trigonal TiPt₃S₈ [P3̄m1, #164], Sb_{Pt} (site 1 of 2), 1 out of 12 by rVV10 → mean density of states in a window of roughly ±0.4 eV centred on EF 0.291 states/eV per atom
tetragonal Hf₃Zr₃TiN₇ [I4mm, #107] by MS-PBEl → mean density of states in a window of roughly ±0.4 eV centred on EF 0.335 states/eV per atom
Co8Pt [I4/mmm] by hybrid DFT (HSE06) (remark: doubtful: the cells may be in different spin or electronic states, so their differences needn't come from the stated change) → mean density of states in a window of roughly ±0.4 eV centred on EF 0.409 states/eV per atom, spin polarization around the Fermi energy -58.97 %, maximum local spin moment 2.065 μB
hexagonal Ti₃VC₂ [P6₃/mmc, #194] by HISS (remark: doubtful: the cell's symmetry or starting geometry may have kept it from a lower structure) → mean density of states in a window of roughly ±0.4 eV centred on EF 0.405 states/eV per atom
hexagonal Pd₂Bi [P6̄2m, #189] by r²SCAN+rVV10 → mean density of states in a window of roughly ±0.4 eV centred on EF 0.471 states/eV per atom
Y3Fe2Ge7 [P2/m] by DFT (r2SCAN) → mean density of states in a window of roughly ±0.4 eV centred on EF 0.542 states/eV per atom
tetragonal Ta₃Cu₂ [I4/mmm, #139] by DFT-LDA → mean density of states in a window of roughly ±0.4 eV centred on EF 0.578 states/eV per atom
CrB-type MnB, Lu_{Mn}, Lu doping level: 12.5% by DFT (PBEsol) → mean density of states in a window of roughly ±0.4 eV centred on EF 0.612 states/eV per atom, spin polarization around the Fermi energy 18.14 %, total spin moment per cell 9.879 μB, maximum local spin moment 1.605 μB
ZrTi5N6 [P4/mmm], neutral N vacancy (site 2 of 4), 48-atom cell by r²SCAN+SOC → mean density of states in a window of roughly ±0.4 eV centred on EF 0.423 states/eV per atom
trigonal Ta₃W₃C₂N₄ [P3m1, #156] by DFT (r2SCAN) → mean density of states in a window of roughly ±0.4 eV centred on EF 0.170 states/eV per atom
tetragonal YZr₂N₃ [I4/mmm, #139] by r²SCAN+rVV10 → mean density of states in a window of roughly ±0.4 eV centred on EF 0.255 states/eV per atom
Ti5Ru8Al3 [P2/m] by hybrid DFT (HSE06) → mean density of states in a window of roughly ±0.4 eV centred on EF 0.286 states/eV per atom
Zr4MoIn3 [P4/mmm], neutral Zr vacancy (12-fold site), 32-atom cell by r²SCAN+D3(BJ) → mean density of states in a window of roughly ±0.4 eV centred on EF 0.537 states/eV per atom
orthorhombic MgPtPdAg [Pmmm, #47], neutral Pd_{Pt}, 32 atoms per supercell by DFT (PBEsol) → mean density of states in a window of roughly ±0.4 eV centred on EF 0.427 states/eV per atom
tetragonal BaLaRu₂Ge₂ [P4mm, #99] by DFT (PBEsol) → mean density of states in a window of roughly ±0.4 eV centred on EF 0.666 states/eV per atom
tetragonal Ti₃Co₄Al [P4/mmm, #123], Ga_{Al}, 1 out of 4 by DFT (PBEsol) → mean density of states in a window of roughly ±0.4 eV centred on EF 0.872 states/eV per atom, spin polarization around the Fermi energy 19.21 %, total spin moment per cell 9.954 μB, maximum local spin moment 0.706 μB